Calculated properties

When Si: silicon with 1 C and 2 Si added, in charge state +2, structure 3d76c9 is calculated with PBEsol, the energy referenced to the starting point is -0.96 eV.